DFT results

crystal  symmetry  system  functional  result
weberite-type La3TaO7  -  -  r²SCAN+rVV10  bulk modulus K 133 GPa
NaTl-type NaIn  -  -  r²SCAN  total magnetic moment per atom 0.00 μB/atom
Cd2TiO4  Fd-3m, No. 227  (110) face  r²SCAN  γ_surf 1.11 J/m^2
Sr3Ag2Ga9  Immm, No. 71  (013) face  r²SCAN  electron work function 3.04 eV
Ni4Ta2O9  P-3c1, No. 165  (0001) face  the study of adsorption in BEEF-vdW (on RPBE's structures)  standard deviation of the hydrogen adsorption energy over the BEEF-vdW ensemble 0.14 eV; standard deviation of the oxygen adsorption energy over the BEEF-vdW ensemble 0.33 eV; BEEF-vdW error estimate for the adsorption energy of hydrogen relative to that of oxygen 0.43 eV
Ti4SnO10  P-1, No. 2  -  the study of doping limits (r²SCAN, against HSE06's band edges)  n-type doping limit below the CBM 0.17 eV; p-type pinning energy relative to the VBM 1.54 eV
CeRu2OsB2  Cmmm, No. 65  -  r²SCAN  ΔE_f -0.50 eV/atom
Sc4N3  C2/m, No. 12  -  r²SCAN  ΔE_f -1.88 eV/atom
Lu2CoGa3  P-3m1, No. 164  -  r²SCAN  shear modulus of elasticity 63 GPa; Young's modulus E 155 GPa
Ba2Zr7O16  R-3, No. 148  -  r²SCAN  calculated minimum direct band gap 4.57 eV
Y3AlO6  Cmc21, No. 36  -  the study of doping limits (r²SCAN, against HSE06's band edges)  n-type doping limit below the CBM 0.52 eV; p-type pinning energy relative to the VBM 0.98 eV
Zn2WO4  C2/c  -  r²SCAN+U  density ρ 6.71 g/cm³; decomposition energy (negative if stable) 133 meV/atom